Within r²SCAN, Al substituting for Ge (4-fold site) in γ-Ge3N4 [Fd-3m] (1 in 12) is found to have a calculated widest gap near the Fermi level of 2.804 eV and a calculated gap between filled and empty levels of 0.000 eV.
Within PBEsol+D3(BJ), gallium antimonide [P4/mmm, #123] is found to have a density of states within about 0.2 eV of the Fermi level of 0.411 states/eV per atom.
The (001) surface of NiAl2 [Immm] (16.0 Å film) was studied in r²SCAN, where its work function equals 4.14 eV.
Bromine incorporated on the tellurium sublattice (BrTe) in Mg2STe [P3m1, #156] (11.1% Br doping) was studied in LDA, where its calculated widest gap near the Fermi level equals 1.554 eV and its calculated gap between filled and empty levels equals 0.000 eV.
Within MACE-MPA-0+D3(BJ) (machine-learned potential), a neutral Ga vacancy (site 2 of 2) in GaSe [P-6m2] (32-atom cell, Se-rich) is found to have a formation energy of 1.30 eV.
Experiment gives BN (cubic, F-43m) an electron affinity of -0.3 eV. cubic boron nitride (110) (7.7 Å slab) was studied in HSE06@PBE, where its electron affinity equals 3.58 eV.
Within PBE, Pb2SnTiO6 [I4/m, #87] is found to have a lattice constant a of 5.691 Å, a lattice constant c of 8.164 Å, a density of 8.503 g/cm³, a mean distance to the nearest neighbour of 2.131 Å and a shortest distance between two atoms of 1.984 Å.
Within r²SCAN, In3As2Sb [P1] is found to have a lattice constant a of 4.434 Å, a lattice constant b of 7.671 Å and a lattice constant c of 11.70 Å.
Within r²SCAN, Sc substituting for Ti (14-fold site) in Ti3Ta3Ru4Cu2 [P-3m1] (16.7% Sc) is found to have a lattice constant a of 4.393 Å, a lattice constant c of 10.83 Å, a mean distance from the doped site to its 14 nearest neighbours of 2.905 Å and a change in volume per atom of 1.037 %.
Within PBEsol, SnGeTe2 (010) [Cm, #8] (6.4 Å slab) is found to have an ionization energy of 4.53 eV.
Within r²SCAN, a neutral gallium-on-bismuth antisite (GaBi) in zinc blende gallium bismuthide (cell size N_atoms = 32) (remark: doubtful) is found to have a density of states within about 0.4 eV of the Fermi level of 0.197 states/eV per atom.
Within PBE, Ti2Co3Al3 [P-4m2] is found to have a density of states within about 0.4 eV of the Fermi level of 0.985 states/eV per atom.
The (001) surface of FeAsS [P21/c] (5.3 Å film) was studied in PET-OMat-S (machine-learned potential), where its surface energy equals 0.87 J/m2.
HfTiSi (001) [Cmcm, #63] (10.7 Å slab) was studied in LDA, where its work function equals 4.09 eV.
Within r²SCAN, aluminum incorporated on the ruthenium sublattice (AlRu) in RuIrO4 [P-421m, #113] (1 of 4 replaced) is found to have a lattice constant a of 4.481 Å, a lattice constant c of 6.219 Å, a mean distance from the doped site to its 6 nearest neighbours of 1.911 Å and a change in volume per atom of -1.730 %.
Within LDA, a neutral aluminum monovacancy (VAl) (site 2 of 4) in Al4P3As [Cm, #8] (cell size N_atoms = 32) (remark: doubtful) is found to have a net spin moment of the cell of 0.082 μB and a largest spin moment on one atom of 0.013 μB.